Computed values

SrIn2O4 (strontium indate) [P21/m, No. 11]
functional: evGW0@PBEsol
onset of the high-absorption region (α ≥ 10/μm): 4.549 eV
optical reflectance for 589 nm light: 9.708 %
refractive index n (λ = 589 nm): 1.905
extinction coefficient k at 589 nm: 0.000
refractive index n (λ = 193 nm): 2.172
extinction coefficient k at 193 nm: 0.439

FeAl3 (iron trialuminide) [P42/mnm, No. 136]
functional: B1WC
onset of the high-absorption region (α ≥ 10/μm): 1.856 eV
optical reflectance for 589 nm light: 46.90 %
refractive index n (λ = 589 nm): 4.912
extinction coefficient k at 589 nm: 1.433
refractive index n (λ = 193 nm): 1.453
extinction coefficient k at 193 nm: 3.181

Ga2Al2BP5 [Cm]
functional: MN15-L
onset of the high-absorption region (α ≥ 10/μm): 3.797 eV
optical reflectance for 589 nm light: 26.30 %
refractive index n (λ = 589 nm): 3.106
extinction coefficient k at 589 nm: 0.017
refractive index n (λ = 193 nm): 1.926
extinction coefficient k at 193 nm: 3.115

La1 Lu1 N4 O2 Ta2 [Fmm2, No. 42]
functional: HSE06 hybrid DFT
onset of the high-absorption region (α ≥ 10/μm): 2.759 eV
optical reflectance for 589 nm light: 25.31 %
refractive index n (λ = 589 nm): 3.025
extinction coefficient k at 589 nm: 0.001
refractive index n (λ = 193 nm): 2.202
extinction coefficient k at 193 nm: 1.468